{"formula": "FeB-type hafnium monosilicide", "sg": "Pnma", "xc": "r2SCAN, Reuss's bound at 300 K", "BR (300 K, r2SCAN) [GPa]": 153.8}
{"formula": "ordered AlSb0.5As0.5", "sg": "I-42d", "case": "temperature: 300", "xc": "r²SCAN", "lattice contribution to the c-axis thermal conductivity at room temperature from Boltzmann transport theory at the r2SCAN level [W m⁻¹ K⁻¹]": 40.73}
{"formula": "cinnabar cadmium telluride", "sg": "P3221", "xc": "HSE06+D3", "total magnetic moment per atom [Bohr magnetons per atom]": 0.00}
{"formula": "Hf4TiN4", "sg": "I4/m", "xc": "r2SCAN, from the optical spectrum", "free-carrier plasma frequency ωp [eV]": 3.68}